First-principles data

Within revPBE+D3, trigonal ordered Mg₀.₅Cd₀.₅S(112̄0) surface [P3m1] (6.2-Å-thick slab) (remark: doubtful: it includes the strain energy of another functional's geometry) is found to have a surface energy per unit area of 0.73 J m⁻². Within DFT-PBEsol, the point defect Cl(O) (next to 1 Ta) in tetragonal Ba₂ScTaO₆ [P4/mmm] (1 of 24 replaced) (remark: doubtful: it includes the strain energy of another functional's geometry) is found to have a substitution energy of 3.43 eV. rhombohedral HfNbC₂(101̄0) surface [R3̄m] (3.7-Å-thick slab) was studied in DFT-PBEsol, where its work function φ equals 3.30 eV. hexagonal Ca₃Hg₃AsP₂ [P6̄] was studied in DFT-PBEsol, where its calculated energy band gap equals 0.00 eV. orthorhombic Cd₂HgSeTe₂(010) surface [Imm2] (4.6-Å-thick slab) was studied in DFT (LDA), where its ionisation energy equals 5.50 eV. orthorhombic NbMoV₂S₈ [Pmmm] was studied in DFT-PBE, where its net spin moment equals 0.09 μB per atom. Within DFT-PBEsol, the neutral point defect V(Sn) in a sheet of BaSnF₄ (barium tin tetrafluoride) (cell size N_atoms = 24) is found to have a vertical distance between the top and bottom atoms of 8.043 Å, an average outward relaxation of the first-neighbor shell around the defect of 0.187 Å and a maximum change in position of a host atom of 0.501 Å. The point defect Ta(V) in cubic Zr₃VC₄ [Pm3̄m] (1 of 4 replaced) was studied in rev-vdW-DF2, where its DOS within ~0.4 eV of E_F equals 0.358 states/eV per atom. The (10-10) surface of wurtzite AlAs [P63mc] (17.4 Å film) was studied in DFT-PBE (remark: doubtful: it includes the strain energy of another functional's geometry), where its surface energy per unit area equals 0.67 J m⁻². Ga4Al2SbPAs4 [C2] was studied in DFT (LDA), where its V/N equals 22.7 Å^3/atom. Within DFT-PBEsol, Fe6Co5Ni [Cmmm] is found to have a formation energy of 0.00 eV atom⁻¹. Within rev-vdW-DF2, a neutral I vacancy in FeI2 [P-3m1] (24-atom cell, I-rich) is found to have a defect formation enthalpy ΔH_f of 1.32 eV. Within PET-OMat-S (machine-learned potential), the point defect As(Ge) (next to 6 Li) in hexagonal Li₂SrHfGe₂ [P6̄2m] (1 of 12 replaced) is found to have a substitution energy of -0.86 eV. Within PET-OMat-S (machine-learned potential), the point defect Ge(Ti) in cubic TiO₂ (titanium(IV) oxide) [Fd3̄m] (1 of 8 replaced) is found to have a substitution energy of 4.20 eV. Within DFT-PBEsol, rhombohedral ordered CdSe₀.₂Te₀.₈(010) surface [R3m] (9.3-Å-thick slab) is found to have an ionisation energy of 5.38 eV. hexagonal ordered Ta₀.₅Nb₀.₅S₂ [P6₃/mmc] was studied in LAK (remark: doubtful: it includes the strain energy of another functional's geometry), where its formation energy equals -1.12 eV atom⁻¹. Within DFT-PBEsol, the point defect As(Se) (next to 3 Hf) in a sheet of Hf₃VSe₈ (dopant: As, 4.17%) is found to have a DOS within ~0.4 eV of E_F of 0.378 states/eV per atom, a degree of spin polarisation around E_F of 54.32 %, a M_tot per cell of 2.767 Bohr magnetons and a maximum local spin moment of 1.065 Bohr magnetons. Within HSE06@PBE, a free-standing 2D crystal of monoclinic ordered MoS₁.₅Se₀.₅ [C2/m] (1L nanosheet) (remark: doubtful) is found to have an ionisation energy of 5.67 eV. Within DFT (LDA), tetragonal NbMo(110) surface [I4₁/amd] (6.7-Å-thick slab) is found to have a surface energy per unit area of 3.01 J m⁻². cubic ordered Cs₀.₂₅Rb₀.₇₅H [Pm3̄m] was studied in DFT-PBEsol, where its average ε_∞ equals 3.042. Within DFT-r2SCAN, a free-standing 2D crystal of 3R-niobium(IV) sulfide (layer count 2) (remark: doubtful: the result may have an error that comes from the set-up or the analysis) is found to have a work function φ of 6.23 eV. The point defect Ge(As) in rhombohedral InAlAsBi [R3m] (1 of 7 replaced) was studied in PBE+D3(BJ) (remark: doubtful: it includes the strain energy of another functional's geometry), where its substitution energy equals 1.03 eV. Within MACE-MPA-0 (machine-learned potential), orthorhombic FeSbAs(100) surface [Pmn2₁] (7.5-Å-thick slab) is found to have a surface energy per unit area of 1.08 J m⁻². Within DFT-PBE, the point defect Sb(Te) in tetragonal LaTeF [P4/nmm] (1 of 8 replaced) (remark: doubtful) is found to have a M_tot per cell of 0.148 Bohr magnetons and a maximum local spin moment of 0.043 Bohr magnetons.